First-principles data

compound & system & theory & P(center)–F(ligand) distance [Å] & P–Br distance [Å] & angle Br-P-F [deg] & fluorine–phosphorus–fluorine angle [deg] \\
\hline
gaseous PF2Br & name: bromodifluorophosphine & ωB97X-D3(BJ) & 1.579 & 2.212 & 99 & 98 \\